α-cristobalite SiO2(101) with 4.9 single silanols per nm², reaction O-Hf(NEtMe)(OH)2* + H2O → O-Hf(OH)3* + HNEtMe (co-reactant's ligand exchange; following O-H* + Hf(NEtMe)4 → O-Hf(NEtMe)3* + HNEtMe and then O-Hf(NEtMe)3* + H2O → O-Hf(NEtMe)2(OH)* + HNEtMe and then O-Hf(NEtMe)2(OH)* + H2O → O-Hf(NEtMe)(OH)2* + HNEtMe; the grafted Hf is bonded to one O and one OH of the surface), 1.63 nm² cell
functional: r²SCAN+rVV10
length of the newly formed Hf-O bond in the product: 1.91 Å